- NiCl2 (10-14) surface, reaction Ni(tfac)* + Cl* + Htfac(g) → Ni(tfac)2* + HCl(g) (tfac = trifluoroacetylacetonate) at a top Ni atom (originally bonded to 5 Cl), 1.44 nm^2 surface supercell: rev-vdW-DF2//r2SCAN+rVV10 (remark: not checked against measurements) reaction energy of the ligand's uptake 0.33 eV
- β-Si3N4, H-C pair (H_i–C_Si), charge -1, Cs symmetry, local vibrational mode: the 3rd highest of 4 found about its light atoms, a bend or wag of H across its bond to C: r2SCAN meta-GGA (remark: the defect has a further local mode, which wasn't calculated) fractional contribution of the defect's hydrogen atom to the kinetic energy of the mode 0.92, mode kinetic energy fraction on N at 1.55 Å from the defect's C 0.03, mode kinetic energy fraction on N at 1.54 Å from the defect's C 0.03, fractional contribution of the defect's carbon atom to the kinetic energy of the mode 0.02, angle of the mode eigenvector to the crystallographic c axis at the defect's hydrogen atom 0 deg
- wurtzite GaN (P63mc), vacancy-As pair (v_N–As_N), charge 0, spin 1/2, about Cs symmetry, nucleus: Ga with 4 N at 1.94 to 1.96 Å, 5.56 Å from the atom with the most spin, mean of 2 alike: r2SCAN on HSE06 geometries (remark: the isotropic part lacks core polarization; in a test radical the isotropic part was over 25% off the all-electron value) isotropic hf interaction constant a of ⁶⁹Ga 39.8 MHz, axial hyperfine coupling constant b of ⁶⁹Ga (with A∥ = a + 2b) 1.78 MHz
- the gas-phase dissociation dmbd → CH3C(CH2)C(CH)CH3 + H, parent molecule: 2,3-dimethyl-1,3-butadiene: r2SCAN-D4//ωB97X-D3(BJ) (remark: not checked against measurements) bond dissociation energy at 0 K 4.53 eV
- gas-phase reaction SiH2Et2 → SiHEt2 + H: a collision-limit estimate on CCSD(T)//PBE0-D3(BJ) (remark: not checked against measurements) upper-bound log10 k(p→∞) at 200 °C, with k in s⁻¹ -25.9, upper-bound log10 k(p→∞) at 300 °C, with k in s⁻¹ -18.4, upper-bound log10 k(p→∞) at 400 °C, with k in s⁻¹ -13.1
- reaction Ti(N(CH3)2)Cp(NH)* → Ti(N(CH3)2)CpN* + H* on N/Ti-terminated TiN(100): r2SCAN+rVV10//rev-vdW-DF2 (remark: the same calculation in rev-vdW-DF2 missed its lab check) forward activation barrier from the adsorbed reactant 1.58 eV
- bare W(110) slab, reaction HfCp2Cl2 → Hf(C5H5)2Cl* + Cl* (HfCp2Cl2 = dichlorobis(cyclopentadienyl)hafnium) at a full inhibitor layer of (dimethylamino)trimethylsilane (bound by SiMe3(NMe2) → SiC5H14N* + ½ H2; 2.0 per nm²), simulation cell cross-section 1.48 nm²: r2SCAN+rVV10 (remark: its electronic state is in doubt; the inhibitors move aside, over an unknown barrier) d(Hf–Cl) of the reacting pair at the TS 3.46 Å, d(Cl–W) of the reacting pair at the TS 3.83 Å
- bare Ru(0001), reaction AlMe3 → AlMe2* + Me* (AlMe3 = trimethylaluminium) at a full inhibitor layer of (dimethylamino)trimethylsilane (bound by SiMe3(NMe2) → SiC5H14N* + ½ H2; 1.9 per nm²), less one molecule per cell,, 1.57 nm² cell, gas at 10 Pa: transition-state theory on r2SCAN+rVV10 (remark: not checked against measurements; from a constrained structure, not a true saddle; the product can fall back, so it assumes a further step that takes 1 s; with estimated vibrations) log10(net TOF / s⁻¹) at 150 °C, without competing reactions 3.9, log10(net TOF / s⁻¹) at 250 °C, without competing reactions 3.2, log10(net TOF / s⁻¹) at 350 °C, without competing reactions 2.7
- alpha-quartz SiO2 (P3221), S-N pair (S_O–N_O), charge state -1: r2SCAN meta-GGA (remark: such values missed their lab check) initial-state O 1s core-level binding-energy shift relative to the perfect crystal (single atom 2.3 Å from the defect center, lower value of the 2 inequivalent sites at that distance) -1.27 eV, O 1s BE(defective) − BE(pristine), initial state only, single atom, higher-valued of 2 kinds of site at 2.3 Å from the defect centre -1.17 eV, O 1s XPS binding energy shift from the pristine host (initial-state approximation, one atom 2.8 Å away from the defect center) -0.82 eV, O 1s XPS binding energy shift from the pristine host (initial-state approximation, one atom 3.2 Å away from the defect center) -0.77 eV, O 1s XPS binding energy shift from the pristine host (initial-state approximation, one atom 3.4 Å away from the defect center) -1.25 eV, initial-state O 1s core-level binding-energy shift relative to the perfect crystal (single atom 3.8 Å from the defect center, lower value of the 2 inequivalent sites at that distance) -0.84 eV
- gas-phase reaction NbCl5(CO) → NbCl5 + CO: PBE0-D3(BJ) (remark: not checked against measurements) bond dissociation enthalpy at 298 K 36.6 kJ mol⁻¹, molar reaction entropy Δ_rS_m at 298 K and 1 bar 143 J/(mol K)
- InGaZnO4 (amorphous, low density, 5.53 g/cm³), O atom (bonded to 1 In, 1 Ga and 1 Zn; 3.76 Å from the defect) at an O vacancy (charge +2; the missing O was bonded to 3 In and 1 Ga; nearest metals Ga at 2.1 Å, In at 2.4 Å, In at 2.4 Å, In at 2.6 Å and In at 3.1 Å): LAK on r2SCAN geometries (remark: such values missed their lab check; a learned potential made the glass) NQCC C_Q for ¹⁷O 3.74 MHz
- amorphous InGaZnO_x (In/Ga/Zn molar ratio 3/1/1), In atom (bonded to 6 O; 2.79 Å from the defect) at interstitial H (charge +1; as a hydroxyl; nearest metals In at 2.6 Å, Zn at 2.7 Å, In at 2.7 Å, Ga at 2.7 Å and In at 2.8 Å): r2SCAN meta-GGA (remark: such values missed their lab check, which had only other elements; a learned potential made the glass) indium-115 quadrupolar coupling C_Q -92 MHz, quadrupolar asymmetry 0.62
- clean Si(001)-(2×1) surface, band of the umbrella of CH3 bonded to Si (one mode per cell) at the reacting site after the step SiH3CH3(g) → SiH2CH3* + H* (at the two atoms of one dimer (bare Si and bare Si)), supercell cross-section 2.4 nm²: rev-vdW-DF2 (remark: not checked against measurements; the product may have lower forms) I_IR per cell (E ⊥ surface) 0.4 km/mol
- tetragonal Re2Al (I4/mmm), antisite disorder, LRO parameter -0.01, ordered = 1, random = 0: DFT (PBEsol) (remark: a cell changed shape, which a film might not allow) crystallographic density D_x 15.4 g/cm³, volume dilatation referred to a perfect lattice of as many sites (uncertain by no less than 0.5 percentage points) 1.9 %
- OH⁻-induced splitting of Si(OH)2F-OSiH3 (SiO2 model cluster) at its Si–O bond under aqueous conditions, 2 extra explicit H2O, [etchant] = 1 M, associative pathway: PBE0-D3(BJ)/SMD//B3LYP-D4 (remark: this method missed its lab check; the change with temperature is unreliable) per-bond log10 TST rate (rate in s⁻¹) for 1 M etchant at T = 80 °C 3.8
- Cu(111)-supported Ag6 cluster, not reacted with the substrate: RPBE (remark: the same calculation in r2SCAN+rVV10 missed its lab check; a larger cell may hold a lower, longer shape) energy of the heaped or upright form less the flat-lying form 0.22 eV
- adsorbed CCHCHC on Rh(111) with preadsorbed O at 6.0 atoms/nm², cell cross-section 1.01 nm^2: rev-vdW-DF2 shortest C–Rh bond length between adsorbate and surface 1.95 Å, length of the longest C-C bond within the adsorbed species 1.46 Å, C–H bond length in the adsorbate 1.09 Å
- aqueous cleavage of the Si-H bond of Si(OSiH3)(SiH3)2-H (a cluster model of silicon's native oxide) by water, associative pathway in pure water, 3 extra explicit H2O: ωB97M-V/SMD//B3LYP-D4 (remark: this method missed its lab check; in ωB97M-V/SMD it lies below a neighboring minimum, so is no barrier from that side) ΔG‡(TS1) relative to separated reactants (Si–O formation + 2 H transfers, 25 °C) 91.3 kJ mol⁻¹
- β-ZrF4(100), top Zr atom (originally bonded to 6 F) carrying 3 NH2 (the surface has 3 F fewer), 1.54 nm² cell: r2SCAN+rVV10 (remark: a state may be metastable) Bader partial charge on the zirconium atom 2.69 e, total ligand charge from Bader analysis -1.64 e, outward shift of the Zr atom 0.02 Å, bond length from the Zr atom to its nearest bonded surface atom 2.09 Å, number of remaining Zr–surface bonds 3
- amorphous Al2O3 with 7.2 OH per nm², Cl atom (bonded to Si; one of 2 alike) of intact adsorbed SiCl2, coverage 0.90 per nm²: r2SCAN on r2SCAN+rVV10 geometries (remark: one small patch, and a learned potential made the glass; the surface is metastable, as it has a lower form; at best metastable, as a reacted form is lower; a bond of the surface opens) ground-state QTAIM charge of Cl -0.77 e, Bader atomic charge q(Cl) in the core-hole final state, hole charge counted 0.01 e, Bader electrons gained by the adsorbate upon core-hole creation (overestimates the charge transfer) 0.13, spread of the Cl 2p3/2 initial-state shifts across like atoms (highest minus lowest) 0.06 eV
- amorphous Ga-Zn mixed oxide with a molar Ga-to-Zn ratio of 2:1, O atom (bonded to 3 Ga; 2.94 Å from the defect) at an O vacancy (charge 0; the missing O was bonded to 3 Ga; nearest metals Ga at 1.4 Å, Ga at 1.6 Å, Ga at 2.3 Å, Ga at 3.4 Å and Zn at 3.4 Å): LAK on r2SCAN geometries (remark: such values missed their lab check; a learned potential made the glass) NQCC C_Q for ¹⁷O 5.88 MHz
- diamond-cubic Ge (Fd-3m), Ti on Ge's site, net spin 1 μB at charge -1 and 2 μB at charge -2, in a metastable form at charge -1: DD-r2SCAN (remark: it has rearranged away from the named sites; a lower state was found; one charge would lose its carrier to a band; this level is far from its measurements; such values missed their lab check) reorganisation energy λ for q = -1, starting at the q = -2 equilibrium geometry 0.06 eV, Huang–Rhys factor in charge state -1, starting from the geometry of charge state -2 5.2, effective phonon frequency ħΩ for charge state -1 in the -1/-2 configuration coordinate diagram 12 meV, reorganisation energy λ for q = -2, starting at the q = -1 equilibrium geometry 0.06 eV, Huang–Rhys factor in charge state -2, starting from the geometry of charge state -1 5.1, effective phonon frequency ħΩ for charge state -2 in the -1/-2 configuration coordinate diagram 11 meV
- surface reaction Mo(acac)2(ads) + O(ads) → Mo(CH3C(O)CHC(CH2)O)(acac)(ads) + OH(ads) on Mo(321), acac: acetylacetonate: harmonic transition-state theory on RPBE//rev-vdW-DF2 base-10 logarithm of the per-site forward rate constant in s⁻¹ at 200 °C and unit coverages 3.5, base-10 logarithm of the per-site forward rate constant in s⁻¹ at 300 °C and unit coverages 5.1, base-10 logarithm of the per-site forward rate constant in s⁻¹ at 400 °C and unit coverages 6.2, base-10 logarithm of the per-site reverse rate constant in s⁻¹ at 300 °C and unit coverages 3.7
- slab model of the monoclinic Hf0.5Zr0.5O2 (010) surface (P21/c, free-standing, 6 cation layers), alternating Hf/Zr layers, coverage of 1 HCl per 27 Å² surface cell on each side: LDA on r2SCAN+rVV10 geometries (remark: not checked against measurements; sensitive to the arrangement of H) size of the vacuum-level shift from one face to the other 0.03 eV
- amorphous InGaZnO_x (In/Ga/Zn molar ratio 2/1/3), O atom (neighbours Ga at 1.84 Å (which has 4 O), Zn at 1.92 Å (2 O), Zn at 2.08 Å (5 O), Zn at 2.18 Å (4 O); 3.16 Å from the defect) at an O vacancy holding two H (charge 0; as two H on metals; the missing O was bonded to 1 In and 2 Zn; nearest metals Zn at 2.2 Å, In at 2.2 Å, Zn at 2.4 Å, In at 2.9 Å and Zn at 3.2 Å): LAK ΔSCF on r2SCAN geometries (remark: not checked against measurements; a learned potential made the glass) O 1s chemical shift in binding energy, referenced to the average of all O sites in the defect-free film 0.42 eV
- amorphous In-Zn oxide (In:Zn = 1:1), O atom (bonded to 2 In and 2 Zn at 1.95 to 2.17 Å), defect-free, quenched sample 2: HSE06 on r2SCAN geometries (remark: such values missed their lab check; a learned potential made the glass) NQCC C_Q for ¹⁷O 1.86 MHz
- wurtzite AlN co-doped with In (4.17% of cation sites) and Lu (4.17% of cation sites), σ = 0, single SQS configuration, Al44In2Lu2N48: r2SCAN+rVV10 (remark: not checked against measurements) a-axis lattice parameter 3.147 Å, c-axis length 5.023 Å
- m-ZrO2, Ge dopant on a Zr site, charge +1, spin 1/2, about C1 symmetry, nucleus: Zr with 7 O at 2.02 to 2.29 Å, 2.14 Å from the atom with the most spin: HSE06 hybrid DFT (remark: the isotropic part is numerically unsure by about 3 MHz; the isotropic part lacks core polarization) ⁹¹Zr Fermi contact term A_iso 12.5 MHz
- [Mg(H2O)6]²⁺ + NH2OH ⇌ [Mg(NH2OH)(H2O)5]²⁺ + H2O in water, ligand, in any protonation state: hydroxylamine: PBE0-D3(BJ)/SMD//B3LYP-D4 with no outer waters (remark: the same calculation in ωB97M-V/SMD missed its lab check; the method's mean absolute error on like measurements is 8.8 log units) log₁₀ K_bind (25 °C) -0.5
- reaction TiF4* + Si* → TiF3* + SiF* on Si-terminated C54-TiSi2(111): rev-vdW-DF2 (remark: the saddle is only one stage's, and another may be higher; DFT didn't follow the whole path) d(Ti–F) at the transition state for the bond being cleaved 1.89 Å, d(F–Si) at the transition state for the incipient bond 2.26 Å, magnitude of the imaginary vibrational wavenumber at the saddle point, slab kept rigid 107 1/cm, Q_ads^TS (Bader, net) -0.30 e, zero-point energy correction to the forward activation energy -0.02 eV
- gaseous SeMe(NHMe), name: methyl(methylamido)selenium: ωB97M-V without VV10//ωB97X-D3(BJ) μ 2.06 D
- Ga2O3 with an amorphous structure, Ga atom (bonded to 4 O at 1.81 to 1.94 Å), defect-free, melt-quenched sample 3: HSE06 on r2SCAN geometries (remark: such values missed their lab check; a learned potential made the glass) ⁷¹Ga quadrupole coupling constant (C_Q) 23.2 MHz